| crystal | space group | system | theory | result | experiment |
|---|---|---|---|---|---|
| tetragonal intermetallic LaPb2 | I41/amd | - | r2SCAN | density 9.83 g/cc; E_hull (compound itself excluded from the hull) 1 meV atom⁻¹; E_coh 3.84 eV atom⁻¹; density of states at the Fermi energy 0.60 per eV per atom | - |
| (0001) rhombohedral Ti3As2S6 surface | R-3m | another cut | r²SCAN+rVV10 | WF 5.98 eV | - |
| gahnite (zinc aluminate) | - | - | G0W0 with the Bethe-Salpeter equation (from r²SCAN) | calculated optical bandgap at the G0W0/BSE level 6.77 eV; energy of the lowest-lying direct excitonic state at the G₀W₀+BSE level 6.79 eV; calculated exciton binding energy E_b accounted for in the optical band gap 0.44 eV | - |
| orthorhombic K7AgSc8Cl16F16 | Fmm2 | - | r2SCAN | density 2.52 g/cc; E_hull (compound itself excluded from the hull) 10 meV atom⁻¹; E_coh 4.71 eV atom⁻¹ | - |
| hexagonal potassium fluorotitanate (K2TiF6) | P63mc | - | r2SCAN | density 2.97 g/cc; E_hull (compound itself excluded from the hull) 11 meV atom⁻¹; E_coh 4.82 eV atom⁻¹ | K2TiF6 (P-3m1): density 3.012 g/cm³ (relative density) |
| GaSe grown at 460 °C with anion share 1, incorporating 30% InSe and 10^16.25 cadmium atoms per cm³ | - | - | HSE06 defect energies with PBEsol spin-orbit shift | acceptor energy level 0.221 eV | - |
| Ge: germanium with 1 B, 1 Sn and 2 H added, and 3 Ge removed, in charge state −1, structure 364c63 | - | - | r2SCAN | total energy change from the initial state -2.14 eV | - |
| CaLuPd2 | Fm-3m | (211) surface | r2SCAN | surface energy 1.08 J m⁻² | - |
| (001) tetragonal thorium platinum boride ThPt3B surface | P4mm | - | PET-MAD, on a structure that it relaxed and DFT didn't | H adsorption energy from a machine-learned potential (structure relaxed with the same potential) -0.61 eV; CH3 adsorption energy from relaxation with a machine-learned potential -0.02 eV; ΔE_H* − ΔE_CH3* (ML potential, structure optimized with the same potential) -0.59 eV | - |
| orthorhombic CuInSeS | I212121 | - | r²SCAN+rVV10 | ΔH_f -0.58 eV atom⁻¹ | - |
| hexagonal intermetallic Hf5Pt19 | P-62m | - | r2SCAN | ΔH_f -0.92 eV atom⁻¹ | - |
| tetragonal intermetallic LaBi2 | I4/mmm | - | r²SCAN+rVV10 | density 8.33 g/cc; E_hull (compound itself excluded from the hull) 172 meV atom⁻¹; E_coh 3.81 eV atom⁻¹; density of states at the Fermi energy 0.40 per eV per atom | - |